B20 cobalt monosilicide by r2SCAN => minimum swap energy ΔE_swap over pairs of unlike atoms 3.75 eV
GdZn (space group No. 221) by r2SCAN => minimum swap energy ΔE_swap over pairs of unlike atoms 2.08 eV
ZrFeCo (space group No. 74) by r2SCAN => minimum swap energy ΔE_swap over pairs of unlike atoms 0.14 eV
LiMgSn (space group F-43m), elements: metals by r2SCAN => minimum swap energy ΔE_swap over pairs of unlike atoms -0.51 eV
Mn2Co3Ga (space group No. 65) by r2SCAN => minimum swap energy ΔE_swap over pairs of unlike atoms -0.12 eV
AgMgInSe3 (space group No. 8) by r2SCAN+rVV10 => minimum swap energy ΔE_swap over pairs of unlike atoms 0.15 eV
A15 Nb3Si (space group Pm-3n) by r2SCAN => minimum swap energy ΔE_swap over pairs of unlike atoms 0.97 eV
ThAl12 (space group No. 139) by r2SCAN => minimum swap energy ΔE_swap over pairs of unlike atoms 2.93 eV
Be2TeSe (space group No. 122) by r2SCAN (remark: another defect is cheaper) => minimum swap energy ΔE_swap over pairs of unlike atoms 9.15 eV
MnWO4 (manganese tungstate) (space group No. 13) by r2SCAN+U => minimum swap energy ΔE_swap over pairs of unlike atoms 3.27 eV
PtGe2 (platinum digermanide) (space group No. 225) by r2SCAN => minimum swap energy ΔE_swap over pairs of unlike atoms 1.43 eV
FeAsS (space group P21/c), elements: metals by r2SCAN+rVV10 => minimum swap energy ΔE_swap over pairs of unlike atoms 4.18 eV
Sc2CoZn (space group No. 225), elements: metals by r2SCAN => minimum swap energy ΔE_swap over pairs of unlike atoms -0.19 eV
BaAgP (space group No. 194) by r2SCAN => minimum swap energy ΔE_swap over pairs of unlike atoms 4.08 eV
AgIn3Sb2Te2 (space group No. 115) by r2SCAN+rVV10 => minimum swap energy ΔE_swap over pairs of unlike atoms 0.48 eV
zinc-blende aluminum antimonide by HSE06 => minimum swap energy ΔE_swap over pairs of unlike atoms 2.60 eV
Y2SiP (space group No. 63) by r2SCAN (remark: another defect is cheaper) => minimum swap energy ΔE_swap over pairs of unlike atoms 6.59 eV
Co2Ni7 (space group No. 162) by r2SCAN => minimum swap energy ΔE_swap over pairs of unlike atoms -0.02 eV
DyNbO4 (space group C2/c) by r2SCAN => minimum swap energy ΔE_swap over pairs of unlike atoms 2.63 eV
Ag9GaSe6 (space group P213) by r2SCAN => minimum swap energy ΔE_swap over pairs of unlike atoms 1.95 eV
Ag2CdGeS4 (space group Pmn21) by r2SCAN+rVV10 => minimum swap energy ΔE_swap over pairs of unlike atoms 0.20 eV
TiMnSn4 (space group No. 180) by r2SCAN => minimum swap energy ΔE_swap over pairs of unlike atoms 0.44 eV
GaAlP2 (space group No. 160) by r2SCAN+rVV10 => minimum swap energy ΔE_swap over pairs of unlike atoms 0.00 eV
Zn3TeSe2 (space group No. 9) by r2SCAN+rVV10 => minimum swap energy ΔE_swap over pairs of unlike atoms 5.05 eV